Simulation summary

cubic GaP, pair made of O on the P site and H in an interstitial position (O_P–Hᵢ), charge +1, spin 1/2, about Cs symmetry, nucleus: P with 4 Ga at 2.33 to 2.36 Å, 2.33 Å from the atom with the most spin, mean of 2 alike by DD-PBE0 on HSE06 geometries (remark: this charge is never the stable one; the isotropic part lacks core polarization) -> ³¹P Fermi contact hyperfine constant 39.0 MHz, dipolar ³¹P hyperfine coupling T (A∥ = A_iso + 2T) 15.5 MHz
zinc-blende InP, pair made of Mg on the In site and the P vacancy (Mg_In–V_P), charge +1, spin 1/2, about C3v symmetry, nucleus: P with 4 In at 2.55 to 2.56 Å, 6.31 Å from the atom with the most spin, mean of 6 alike by PBEsol on HSE06 geometries (remark: this charge is never the stable one; the isotropic part lacks core polarization; in a test radical the isotropic part was over 25% off the all-electron value) -> ³¹P Fermi contact hyperfine constant 16.0 MHz, dipolar ³¹P hyperfine coupling T (A∥ = A_iso + 2T) 1.40 MHz